monoclinic SrCa3Pt in #5 / DFT (r2SCAN) / density of states at the Fermi level with spin-orbit coupling: 0.58 per eV per atom
NiInSb in F-43m / DFT (r2SCAN) / density of states at the Fermi level with spin-orbit coupling: 0.34 per eV per atom
CaNiPt2 in R-3m / DFT (r2SCAN) / density of states at the Fermi level with spin-orbit coupling: 0.59 per eV per atom / E_coh (SOC): 4.92 eV per atom
Hf2TiNi2Pt2As4 in Pm / DFT (r2SCAN) / density of states at the Fermi level with spin-orbit coupling: 0.25 per eV per atom
Pu2N2Te in I4/mmm / DFT (r2SCAN) / density of states at the Fermi level with spin-orbit coupling: 0.26 per eV per atom
orthorhombic HfTi2Ru in #71 / DFT (r2SCAN) / density of states at the Fermi level with spin-orbit coupling: 1.02 per eV per atom / E_coh (SOC): 5.79 eV per atom
orthorhombic Mg2Sn5 in #59 / DFT (r2SCAN) / density of states at the Fermi level with spin-orbit coupling: 0.42 per eV per atom
VWMo2 in P4/mmm / DFT (r2SCAN) / density of states at the Fermi level with spin-orbit coupling: 0.45 per eV per atom
Sr3Pd8Bi in R3m / DFT (r2SCAN) / density of states at the Fermi level with spin-orbit coupling: 0.60 per eV per atom
tetragonal Ir3Si in #140 / DFT (r2SCAN) / density of states at the Fermi level with spin-orbit coupling: 0.58 per eV per atom / E_coh (SOC): 6.33 eV per atom
tetragonal KMnIrAs2 in #119 / DFT (r2SCAN) / density of states at the Fermi level with spin-orbit coupling: 0.31 per eV per atom
rhombohedral Th2Fe17 in #166 / DFT (r2SCAN) / density of states at the Fermi level with spin-orbit coupling: 0.63 per eV per atom